We ran B3LYP-D4/C-PCM with no outer waters on [Pb(NH2OH)(OH)(H2O)4]+ in water (distorted pentagonal pyramidal, singlet, ligand bound by 1 amine N, protonated at O on N; ligand, in any protonation state: hydroxylamine) and found that its Pb–N(amine) bond length is 2.619 Å, its lead–hydroxide bond length is 2.266 Å, its shortest Pb–O(water) distance is 2.654 Å and its greatest lead–oxygen bond length to an aqua ligand is 2.929 Å.